formula  space group  functional  result
BeCo₂S₄  Fd-3m, cubic  PBE  enthalpy of formation -0.56 eV per atom
Cs₂AgCoF₆  I4/mmm, tetragonal  r²SCAN+U  largest site-resolved magnetic moment 3.11 μB; saturation magnetization 0.00 T; energetic preference for ferromagnetism over the lowest-lying alternative ordering -11 meV per magnetic atom